At the harmonic transition-state theory on optB88-vdW//rev-vdW-DF2 level, the step Ru(acac)3* → Ru(CH3C(O)CHC(CH2)O)(acac)2* + H* on the (0001) face of ruthenium precovered by 15.7 Zn atoms per nm² (1.59 nm² cell, acac: acetylacetonate) (remark: the same calculation in rev-vdW-DF2 missed its lab check on clean surfaces' barriers; may be too fast, as any rise to the separated fragments isn't counted) shows a log10 of the forward rate constant in s⁻¹ at 200 °C of -0.9, a log10 of the forward rate constant in s⁻¹ at 300 °C of 1.4, a log10 of the forward rate constant in s⁻¹ at 400 °C of 3.0 and a log10 of the reaction probability per incident gas molecule at 300 °C of -11.8.
At the HISS level, Sn on In's site with added H near the interface of amorphous HfO2 on amorphous In2O3 (3.0 Å into the amorphous In2O3 from interface 1) (remark: one site in one model; includes a wider rearrangement of the stack; its depth differs with its charge; not checked against measurements) shows an Eb(H) at constant q = +3 (vs. free H atom, Eb > 0 means bound) of 3.63 eV.
At the DD-r²SCAN level, Si_{Hf}-H_{i} in monoclinic HfO2 (P2_1/c, #14) (net magnetization 0 μB (q = +1), 1 μB (q = 0)) (remark: one charge is never the lowest (negative U); from an extrapolated curve; such values missed their lab check) shows a relaxation energy in charge state 0, from the equilibrium geometry of charge state +1 of 2.58 eV.
According to DFT (r2SCAN), a Zn atom (with a share of the trapped electrons; neighbours O at 1.98, 2.00 and 2.04 Å; nearest metal In at 2.58 Å; 2.99 Å from the defect) at interstitial H (charge -1; as a hydroxyl; nearest metals In at 2.5 Å, In at 2.6 Å, In at 2.6 Å, Ga at 2.7 Å and Zn at 3.0 Å) in amorphous In-Ga-Zn-O (In:Ga:Zn = 5:1:3) (remark: not checked against measurements; a learned potential made the glass; it may ionize in a larger cell; metals trap two of the electrons, and in HSE06 such forms are almost never as stable as charge +1; without the cell's charged background, about 0.2 eV higher per unit of positive charge; with the core hole its sign may differ) has a ΔEB(Zn 1s, initial state) with respect to the pristine-film Zn average of 0.81 eV and an initial-state Zn 1s core-level binding energy shift relative to the same atom in the defect-free structure of 0.43 eV.
According to PBEsol on r²SCAN geometries, the point defect Sn_{Os} in OsAl (Pm-3m, #221) (remark: not checked against measurements) has a solution energy of Sn relative to bulk Sn and bulk Os of 1.23 eV.
According to DFT (r2SCAN), 4H-SiC (space group P6₃mc) in which Cd replaces 2.78% of the C atoms (1.3×10²¹ cm⁻³) (ordered array of neutral impurities on hexagonal (h) sites, 4 nearest-neighbor Si, pure host's r2SCAN lattice, local symmetry 3m, spin-orbit coupling neglected) (remark: not checked against measurements; another form is close in energy, and other methods may prefer it) has a calculated band center of the Cd p-derived in-gap state above the valence band edge of 1.95 eV, a calculated cadmium p gap-level bottom, from the VBM of 1.53 eV, a calculated E_top − E_VBM of the Cd p level in the gap of 2.58 eV, an in-gap Cd p-level filling of 72 % and a fraction of the Cd p level in the band gap residing on Cd of 29 %.
According to r²SCAN+rVV10, the reaction Si2Cl6 → SiCl3* + SiCl3* (dissociative adsorption; SiCl3 = trichlorosilyl) on bare InP(110) facet (periodic surface cell, 1.47 nm²) (remark: not checked against measurements) has an energy of reaction, from isolated reactants to product of -1.69 eV.
At the rev-vdW-DF2 level, atomic F on the Si-terminated tetragonal WSi2(112) surface (F coverage 4.8 atoms/nm² (4 per cell), most weakly bound adatom at its most stable site, the rest staying adsorbed) shows a largest atomic displacement in the host lattice caused by all the cell's fluorine atoms together of 0.08 angstrom and a host-lattice strain energy per cell due to all F atoms of 0.17 eV.
At the one-shot HSE06 on r²SCAN+rVV10 orbitals and geometries level, an M-phase (P21/c) Hf0.5Zr0.5O2 (001) film with 6 layers of metal ions and vacuum on both sides (Hf/Zr planar ordering, 2×1 surface supercell, bare, 1 Sr_Hf and 1 V_O per 53 Å² cell, dopants in the second cation layer at the face that was at the lower vacuum level before doping) (remark: not checked against measurements; includes a lasting rearrangement of the host; the k-mesh can miss a band edge) shows an IE at the face with the higher vacuum level in the undoped film of 8.86 eV, an ionisation energy at the face with the lower vacuum level before doping of 7.93 eV, an EA of the face with the higher vacuum level before doping of 3.37 eV, a χ, face with the lower vacuum level pre-doping of 2.45 eV and a calculated E_gap (counting any surface states) of 5.48 eV.
According to LAK on r²SCAN geometries, a Ga atom (bonded to 4 O; 3.61 Å from the defect) at an O vacancy (charge 0; the missing O was bonded to 3 In; nearest metals In at 1.5 Å, In at 2.2 Å, In at 2.6 Å, In at 3.5 Å and Zn at 3.5 Å) in amorphous In-Ga-Zn-O (In:Ga:Zn = 5:1:6) (remark: such values missed their lab check; a learned potential made the glass; includes a lasting rearrangement of the glass) has a ⁷¹Ga quadrupolar coupling constant C_Q of 26.4 MHz.
At the r²SCAN-D4/SMD//B3LYP-D4 with no outer waters level, the aqueous conversion of [As(C4H3O6)(OH)]⁻ (trigonal pyramidal, singlet, ligand bound by 1 alcohol O and 1 carboxyl O, protonated at alcohol O) to [As(C4H3O6)(OH)(H2O)]⁻ (seesaw, singlet, ligand bound by 1 alcohol O and 1 carboxyl O, protonated at alcohol O) (balanced by liquid water; ligand, in any protonation state: L-tartrate) (remark: not checked against measurements) shows a ΔG⦵ at 25 °C of 11.8 kJ/mol.
At the DFT (r2SCAN) level, an In atom (bonded to 6 O; 3.56 Å from the defect) at interstitial H (charge -1; as a hydroxyl; nearest metals In at 2.4 Å, In at 2.6 Å, In at 2.8 Å, In at 2.8 Å and In at 3.5 Å) in indium gallium oxide (amorphous, 3 In per 1 Ga) (remark: such values missed their lab check, which had only other elements; a learned potential made the glass; it may ionize in a larger cell; metals trap two of the electrons, and in HSE06 such forms are almost never as stable as charge +1; includes a lasting rearrangement of the glass) shows an indium-115 quadrupolar coupling C_Q of 170 MHz and a ηQ of 0.87.
According to r²SCAN+rVV10, diffusion of the Ti self-interstitial along the coincidence interface of C54 TiSi2(001) with two sheets of graphene (matched at 1:4 surface cells, rotated by 0.1°, graphene strained by -2.8% and -3.4%, with a the shortest axis and c the longest) (remark: the same calculation in r2SCAN missed its lab check; an idealized interface; the defect's lowest form includes an antisite, and might come apart; a path might leave an antisite behind) has a migration barrier in the easiest direction minus the bulk's, plus the segregation energy of -2.00 eV.
At the hybrid DFT (HSE06) level, tetragonal (P42/nmc) HfO2 with Ba on 3.12% of the cation sites and Ta on 6.25% of the cation sites (stress-free, one quasi-random Hf29Ta2BaO64 cell) (remark: not checked against measurements; the tetragonal cell is distorted, and is tetragonal only on average) shows a calculated E_gap (counting any defect levels) of 5.45 eV.
According to rev-vdW-DF2, an ordered monolayer of the phosphonic acid C2H7O3P (R-PO(OH)2 → RPO3H* + H*, R = ethyl, H* on a surface anion) on bare TiO2(110) in the rutile structure (2.61 molecules/nm², 1 per cell) (remark: sensitive to the slab's thickness) has an average number of bonds to the surface of 2 per molecule and an average length of the bonds between the molecule's oxygen and surface titanium of 2.04 angstrom.
At the hybrid DFT (HSE06) level, an O vacancy with 2 H atoms added near the interface between Al2O3 and Al0.25Ga0.75N(0001) (0.8 Å from the Ga-face Al0.25Ga0.75N (0001) interface (interface 1) into the amorphous Al2O3) (remark: one site in one model; a metastable level; the passivant doesn't stay bonded at the defect; this method missed its lab check) shows a +2/+1 trap level above the Al0.25Ga0.75N valence band edge of 3.55 eV and a +1/0 trap level above the Al0.25Ga0.75N valence band edge of 1.39 eV.
According to PBEsol on HSE06 geometries, Hf on Al's site next to O on N's site in wurtzite AlN (P63mc) (charge -1, spin 1/2, about Cs symmetry, nucleus: N with 3 Al at 1.86 to 1.89 Å and 1 Hf at 2.09 Å, 2.09 Å from the atom with the most spin, mean of 2 alike) has a ¹⁴N isotropic hyperfine coupling constant of 0.26 MHz, a ¹⁴N dipolar HFCC A_dip (A∥ = A_iso + 2A_dip) of 1.30 MHz, a CQ(¹⁴N) of -0.77 MHz and a net spin within the atom's Voronoi cell of 0.042 electrons.
According to RPBE//r²SCAN+rVV10, the reaction ZnEt2 → ZnEt* + Et* (dissociative adsorption) on bare Cu(110) (1.08 nm² cell) (remark: r2SCAN+rVV10 missed its lab check on barriers) has an energy barrier measured from the adsorbed state of 0.10 eV, a relative energy of the transition state (zero = separated reactants) of 0.08 eV and an Ea,rev of 0.38 eV.
According to harmonic transition-state theory on RPBE//rev-vdW-DF2, the reaction PF2O* → PFO* + F* on Rh(100) has a log10 of the forward rate constant in s⁻¹ at 200 °C of 2.5, a log10 of the forward rate constant in s⁻¹ at 300 °C of 4.3, a log10 of the forward rate constant in s⁻¹ at 400 °C of 5.5 and a log10(k_rev/s⁻¹) at 300 °C, per site at unit coverages of 5.4.
At the r²SCAN ΔSCF level, the O atom (of those within 4 Å) whose 1s level changes most at interstitial H (charge -1) in gallium zinc oxide (amorphous, 1 Ga per 5 Zn) (remark: not checked against measurements; a learned potential made the glass; some sites include a lasting rearrangement of the glass; most sites probably have a lower form) shows a 1-sigma scatter of the oxygen 1s core-electron binding energy shift (ΔCEBE) across 27 sites of 0.47 eV.
At the rev-vdW-DF2 level, the band of the Si-O stretch of OH bonded to Hf and Si (mixed with the Si-O stretch of OH bonded to Ga and Si; one mode per cell) at the reacting site after the step Ga-O-H* + HfCl4 → Ga-O-HfCl3* + HCl (earlier: GaMe3 binds at O-H and loses Me as CH4, then H2O replaces the grafted group's Me with OH, releasing CH4 (twice)) on (101) surface of α-cristobalite SiO2 with 4.9 Q³ silanols/nm² (supercell cross-section 1.6 nm²) (remark: the product may have lower forms) shows an average length of the stretching bonds of 1.681 angstrom.
At the RPBE//r²SCAN+rVV10 level, the reaction C (second layer) + Si (top layer) → C (top layer) + Si (second layer) (direct exchange between the top two layers; the two bonded atoms swap places directly, with no adatom or vacancy to help) on Cl-terminated Si(001)-(2×1) (periodic surface cell, 2.36 nm²) (remark: not checked against measurements) shows a barrier of the reverse reaction, largest rise from a local minimum to a saddle point of 1.92 eV.
According to HSE06 on r²SCAN geometries, an In atom (bonded to 6 O; 3.25 Å from the defect) at interstitial H (charge -1; as H on metal; nearest metals Zn at 1.7 Å, In at 1.9 Å, In at 2.2 Å, In at 2.8 Å and In at 3.2 Å) in amorphous In-Ga-Zn-O (In:Ga:Zn = 3:1:2) (remark: such values missed their lab check, which had only other elements; a learned potential made the glass; usually not the lowest form at this charge) has an indium-115 quadrupolar coupling C_Q of 209 MHz.
At the LAK on r²SCAN geometries level, an O atom (bonded to 2 Ga and 1 Zn; 3.44 Å from the defect) at an O vacancy (charge 0; the missing O was bonded to 2 In, 1 Ga and 1 Zn; nearest metals In at 1.8 Å, Zn at 1.9 Å, In at 2.3 Å, Zn at 3.2 Å and Ga at 3.2 Å) in amorphous In-Ga-Zn oxide (In:Ga:Zn = 1:3:2) (remark: such values missed their lab check; a learned potential made the glass; includes a lasting rearrangement of the glass; the sign means little, as η is near 1) shows a ¹⁷O quadrupole coupling C_Q (eQV_zz/h) of -2.12 MHz.
According to LAK ΔSCF on r²SCAN geometries, an O atom (of a hydroxyl; neighbours In at 2.11 Å (which has 5 O), In at 2.46 Å (6 O), In at 2.51 Å (5 O); H at 0.977 Å; 0.98 Å from the defect) at interstitial H (charge -1; as a hydroxyl; nearest metals In at 2.6 Å, Ga at 2.8 Å, In at 2.9 Å, Ga at 3.0 Å and In at 3.1 Å) in amorphous In-Ga-Zn-O (In:Ga:Zn = 2:3:1) (remark: a learned potential made the glass; metals trap two of the electrons, and in HSE06 such forms are almost never as stable as charge +1; includes a lasting rearrangement of the glass; without the cell's charged background, about 0.2 eV higher per unit of positive charge) has an O 1s BE shift vs. mean O BE of the defect-free film of 1.34 eV.
According to r²SCAN+rVV10, an individual Mn atom on the (100) surface of Pt has a ΔEex (exchange with a surface atom) of 0.231 eV.
At the r²SCAN+rVV10 level, a shorted capacitor of polar (Pca21) Hf0.5Zr0.5O2 (001) between Si-ended CoSi2(001) electrodes (8 cation planes thick, ordered alloy, fluorite-type CoSi2 strained to fit the film, abrupt single-domain model, polarization counted from cubic fluorite, with 1 O added for each outermost cation at its top interface, polarized toward the top interface) (remark: not checked against measurements; the electrode is strained by up to 5.1%; an electrode reconstructed) shows a film-center-to-bulk ratio of out-of-plane polarization of 95 %.
At the r²SCAN on HSE06 geometries level, the point defect Au_{Al} in corundum (Al2O3) (charge -1, spin 1/2, about C1 symmetry, nucleus: O with 3 Al at 1.82 to 1.96 Å and 1 Au at 2.26 Å, 2.26 Å from the atom with the most spin) shows an electric quadrupole interaction constant eQV_zz/h of O-17 of 2.02 MHz and a net spin within the atom's Voronoi cell of 0.109 electrons.
At the HSE06 ΔSCF on r²SCAN geometries level, Ta_{Hf}-O_{i} in ordered Hf0.5Zr0.5O2 (Pc, #7) (polar orthorhombic phase, Hf and Zr in alternate (001) planes, charge +1, on the O site with 2 Zr at 2.04 to 2.16 Å and 1 Hf at 2.13 Å, atom: Zr with 8 O at 2.09 to 2.34 Å, 2.1 Å from the defect) (remark: such values missed their lab check, which had only other elements) shows a Zr 3d binding energy shift with respect to the pristine bulk of 0.13 eV.
According to DFT (r2SCAN), a Zn atom (bonded to 4 O; 3.07 Å from the defect) at an O vacancy holding one H (charge -1; as H on metal; the missing O was bonded to 1 In, 1 Ga and 1 Zn; nearest metals Ga at 1.7 Å, In at 2.2 Å, Zn at 2.4 Å, Zn at 3.1 Å and Zn at 3.2 Å) in amorphous In-Ga-Zn oxide (In:Ga:Zn = 1:1:2) (remark: such values missed their lab check; a learned potential made the glass; it may ionize in a larger cell; metals trap two of the electrons, and in HSE06 such forms are almost never as stable as charge +1) has a QCC C_Q for Zn-67 of -28.3 MHz and a ηQ of 0.10.
According to DFT (r2SCAN), cleavage along a (001) plane doped with Ge at Si sites in MoSi2 (I4/mmm, #139) (C11b structure, Ge sheet of 2.44 nm⁻² or 1 per 4 primitive surface cells, uncharged cell, fracture plane between atomic layers spaced 1.33 Å, Si outermost on each face, relaxed cleaved surface carrying the Ge) has a WF (of the face with Ge) of 4.60 eV.
According to RPBE on r²SCAN geometries, vacancy-mediated Au diffusion in ScAl (Pm-3m, #221) (substituting for Al, as a complex with a vacant Al site) (remark: not checked against measurements; the whole cell distorts, so it may depend on the cell's size; an upper bound; activation energies built on it missed their lab check) has an activation energy for migration in three dimensions of 2.42 eV and a highest saddle-point energy for solute jumps, relative to the most stable solute–vacancy pair of 1.61 eV.